DFT results

LaPt3Au (Imm2) was studied in PET-MAD-S 1.6 (machine-learned potential) (remark: doubtful: the cell and its end members may not have kept one structure), where its E_mix (ref. LaAu4 and LaPt4, both I4/mmm) equals 7.345 meV atom⁻¹.